Computed values

| crystal | symmetry | case | functional | quadrupole coupling eQVzz/h of ²⁷Al [MHz] | net spin on the atom (in its Voronoi cell) [electrons] |
|---|---|---|---|---|---|
| wurtzite AlN | P63mc | B on Al's site next to interstitial N, charge +2, spin 1/2, about Cs symmetry, nucleus: Al with 4 N at 1.85 to 1.90 Å, 2.6 Å from the atom with the most spin | DD-PBE0 on HSE06 geometries | 7.41 | 0.004 |